Task: estimate the ωB97M-V//ωB97X-D3(BJ) result for the gas-phase dissociation TiF4(NHMe2) → TiF4 + HNMe2 (remark: not checked against measurements).
Answer: BDE(0 K) 0.95 eV

Task: estimate the B2GP-PLYP-D3(BJ)//ωB97X-D3(BJ) result for Cl atom loss from gaseous SnClI3 to form SnI3 (remark: not checked against measurements).
Answer: BDE(0 K) 3.32 eV

Q: What does CCSD(T)//ωB97X-D3(BJ) give for the gas-phase dissociation SiH2F2 → SiH2F + F (remark: not checked against measurements)?
A: The BDE(0 K) is 6.86 eV.

Q: What does CCSD(T)//ωB97X-D3(BJ) give for the gas-phase dissociation 4-MeC6H4NH2 → C7H8N (SMILES Cc1ccc([NH])cc1) + H (parent molecule: 4-methylaniline) (remark: not checked against measurements)?
A: The BDE(0 K) is 3.83 eV.

Task: estimate the ωB97M-V//ωB97X-D3(BJ) result for the gas-phase dissociation AlMe2(NH2) → AlMe(NH2) + CH3 (remark: not checked against measurements).
Answer: BDE(0 K) 3.70 eV

Q: What does B2GP-PLYP-D3(BJ)//ωB97X-D3(BJ) give for the gas-phase dissociation SiMe(OMe)3 → SiMe(OMe)2 + OCH3 (remark: not checked against measurements)?
A: The BDE(0 K) is 5.24 eV.

Q: What does ωB97M-V//ωB97X-D3(BJ) give for the gas-phase dissociation Ga(OH) → Ga + OH (remark: not checked against measurements)?
A: The BDE(0 K) is 4.65 eV.

Q: What does r2SCAN-D4//ωB97X-D3(BJ) give for the dissociation of gaseous Ru(CO)3(NH3) into Ru(CO)2(NH3) and CO (remark: not checked against measurements)?
A: The BDE(0 K) is 1.94 eV.

Task: estimate the ωB97M-V//ωB97X-D3(BJ) result for the gas-phase dissociation SiF3(O2CH) → SiF3 + O2CH (remark: not checked against measurements).
Answer: BDE(0 K) 5.51 eV

Q: What does CCSD(T)//ωB97X-D3(BJ) give for the gas-phase dissociation TeEtCl → TeCl + C2H5 (remark: not checked against measurements)?
A: The BDE(0 K) is 2.19 eV.

Task: estimate the ωB97M-V//ωB97X-D3(BJ) result for the gas-phase dissociation TiCp(NH2) → Ti(NH2) + Cp (remark: not checked against measurements).
Answer: BDE(0 K) 4.39 eV

Q: What does PBE0-D3(BJ)//ωB97X-D3(BJ) give for the gas-phase dissociation SiMe2(SH) → SiMe(SH) + CH3 (remark: not checked against measurements)?
A: The BDE(0 K) is 2.34 eV.

Q: What does r2SCAN-D4//ωB97X-D3(BJ) give for the gas-phase dissociation GaMeCl → GaMe + Cl (remark: not checked against measurements)?
A: The BDE(0 K) is 3.17 eV.

Task: estimate the B2GP-PLYP-D3(BJ)//ωB97X-D3(BJ) result for F atom loss from gaseous BrF2 to form BrF (remark: not checked against measurements).
Answer: BDE(0 K) 1.26 eV

Q: What does r2SCAN-D4//ωB97X-D3(BJ) give for the gas-phase dissociation SiMe3(NEt2) → SiMe3 + NEt2 (remark: not checked against measurements)?
A: The BDE(0 K) is 3.65 eV.

Task: estimate the B2GP-PLYP-D3(BJ)//ωB97X-D3(BJ) result for the gas-phase dissociation iPr-fmd → (CH3)2CHNCNCH(CH3)2 + H (parent molecule: the neutral radical of the N,N'-diisopropylformamidinato ligand) (remark: not checked against measurements).
Answer: BDE(0 K) 1.22 eV

Q: What does B2GP-PLYP-D3(BJ)//ωB97X-D3(BJ) give for the gas-phase dissociation SiCl2(NHMe2) → SiCl(NHMe2) + Cl (remark: not checked against measurements)?
A: The BDE(0 K) is 4.42 eV.

Task: estimate the CCSD(T)//ωB97X-D3(BJ) result for the gas-phase dissociation AsH2(OMe) → AsH2 + OCH3 (remark: not checked against measurements).
Answer: BDE(0 K) 2.87 eV

Task: estimate the ωB97M-V//ωB97X-D3(BJ) result for the gas-phase dissociation SiMe3(SMe) → SiMe2(SMe) + CH3 (remark: not checked against measurements).
Answer: BDE(0 K) 3.94 eV

Q: What does PBE0-D3(BJ)//ωB97X-D3(BJ) give for the gas-phase dissociation GaMe2(NSi2H6) → GaMe(NSi2H6) + CH3 (remark: not checked against measurements)?
A: The BDE(0 K) is 3.16 eV.

Q: What does ωB97M-V//ωB97X-D3(BJ) give for the gas-phase dissociation HfCpBr → HfCp + Br (remark: not checked against measurements; a ground state's spin is unsure; spin-contaminated)?
A: The BDE(0 K) is 4.75 eV.

Task: estimate the ωB97M-V//ωB97X-D3(BJ) result for O atom loss from gaseous NCO to form CN (parent molecule: the neutral radical of the isocyanato ligand) (remark: not checked against measurements; unsure, as CCSD(T) disagrees).
Answer: BDE(0 K) 6.16 eV

Task: estimate the CCSD(T)//ωB97X-D3(BJ) result for F atom loss from gaseous SiF2(OSiH3) to form SiF(OSiH3) (remark: not checked against measurements).
Answer: BDE(0 K) 4.56 eV

Task: estimate the CCSD(T)//ωB97X-D3(BJ) result for the gas-phase dissociation SiMe3Et → SiMe2Et + CH3 (remark: not checked against measurements).
Answer: BDE(0 K) 3.93 eV